r²SCAN ΔSCF on r²SCAN+rVV10 geometries run on pristine In0.5Ga0.5As (110) facet, surface Ga atom (bonded to 3 As, and to As of the adsorbate; 0.6 Å below the adsorbate-free surface's top heavy atom) beside intact adsorbed AsH3, adsorbate coverage of 0.69 per nm² (remark: its lab check passed, but had no case like this; the alloy is an ordered stand-in) finished: core-level Ga 2p3/2 binding-energy shift (relative to the substrate's own line) = 0.11 eV, initial-state part of the Ga 2p3/2 shift (relative to the substrate's own line) = -0.05 eV, final-state (screening) part of the Ga 2p3/2 shift (relative to the substrate's own line) = 0.16 eV